Simulation summary

Formula  Symmetry  System  measured  Functional  Remark  Surface energy [J/m²]
CoCu2Al4  Cm  (010) surface plane, t_film = 6.9 Å  -  r2SCAN  -  1.67
CaRh2GaGe  I4mm  (100) surface plane, t_film = 6.2 Å  -  r2SCAN  -  1.59
CdHgSe2  Cm  (010) surface, 4.3 Å film  -  HISS  doubtful: it includes the strain energy of another functional's geometry  0.22
AuCu4  I4/m  (110) surface plane, t_film = 8.3 Å  Cu0.8Au0.2 (alloy): mean surface energy 1.16 J/m² (1123 K)  r²SCAN+SOC  doubtful: it includes the strain energy of another functional's geometry  1.70
InGaAsSb  P3m1  (11-20) surface plane, t_film = 8.6 Å  -  MACE-MPA-0 (machine-learned potential)  -  0.40
YScSb  P4/nmm  (100) surface, 4.3 Å film  -  HSE06  doubtful: it includes the strain energy of another functional's geometry  1.20
MgCdHg3S5  R3m  (11-20) surface plane, t_film = 8.3 Å  -  HSEsol  doubtful: it includes the strain energy of another functional's geometry  0.36
KMnF4  P21/c  (010) surface plane, t_film = 7.7 Å  -  PBEsol+U  doubtful: it includes the strain energy of another functional's geometry  0.38
IrCo7Ni2  C2/m  (100) surface plane, t_film = 6.2 Å  -  PBEsol  -  2.89
Ca2NiWO6  P21/c  (010) surface plane, t_film = 11.0 Å  -  CHGNet 0.3.0 (machine-learned potential)  -  1.01
Tl2WBr6  I4/m  (101) surface plane, t_film = 17.6 Å  -  r2SCAN  -  0.08
SrAuBi  P63mc  (11-20) surface plane, t_film = 4.8 Å  -  LDA  doubtful: it includes the strain energy of another functional's geometry  0.88
Sr2Au2PAs  P-6m2  (11-20) surface plane, t_film = 8.8 Å  -  r²SCAN+SOC  doubtful: it includes the strain energy of another functional's geometry  0.83
Pt2Ni  I4/mmm  (001) surface plane, t_film = 11.0 Å  -  rVV10  -  1.92
La4Au2Ag3  P-3m1  (11-20) surface plane, t_film = 10.2 Å  -  r²SCAN+SOC  doubtful: it includes the strain energy of another functional's geometry  0.87
MoMnIrSi  F-43m  (110) surface plane, t_film = 6.3 Å  -  TM  doubtful: it includes the strain energy of another functional's geometry  2.86